| crystal | symmetry | case | functional | result |
|---|---|---|---|---|
| ScZrW4 | F-43m | - | PET-OMAD-S (machine-learned potential) | longitudinal speed of sound in a polycrystal 4.733 km/s; transverse speed of sound in a polycrystal 2.369 km/s; elastic Debye temperature 301.4 K |
| BeGa$_{2}$Te$_{3}$Se | P1 | - | PET-OMAD-S (machine-learned potential) | formation energy -0.38 eV/atom |
| Ta$_{2}$Mo | Fmmm | - | DFT-PBEsol | bulk modulus 227 GPa |
| In$_{2}$AlBN$_{4}$ | I$\bar{4}$ | +2% strain along [110], no Poisson relaxation | DFT-r2SCAN | energy relative to the unstrained cell 4.682 meV/atom; uniaxial stress, positive in tension 7.004 GPa |
| W$_{2}$SnS$_{3}$Se$_{3}$ | Cm | - | PET-OMAD-S+D3(BJ) (machine-learned potential) | shear modulus (Hill average) 33.20 GPa; Young's modulus (Hill average) 84.08 GPa; Poisson's ratio (Hill average) 0.266 |
| Pt$_{3}$Pd$_{6}$Tl$_{2}$Cd | C2/m | - | DFT-PBEsol | density of states within about 0.4 eV of the Fermi level 0.831 states/eV per atom; shear modulus (Hill average) 42.85 GPa; Young's modulus (Hill average) 119.2 GPa; highest zone-centre vibration of the computed cell 193.3 cm⁻¹; Poisson's ratio (Hill average) 0.391; longitudinal speed of sound in a polycrystal 3.983 km/s |
| AlInS$_{2}$Se | Cc | - | DFT-r2SCAN | volume 27.7 Å³/atom |
| Ca2LaBiO6 | C2/m | - | vdW-DF2 | volume 16.8 Å³/atom |